DFT results

## triclinic trizinc diborate(110) (P-1), against: CdTe
band alignment (HSE06, as a correction to r2SCAN+rVV10) results
HSE06 conduction band offset relative to CdTe for the most stable surface: 1.05 eV
hybrid-functional (HSE06) hole barrier ΔE_v from CdTe for the most stable surface: 2.29 eV
minimum band offset relative to CdTe (HSE06): 1.05 eV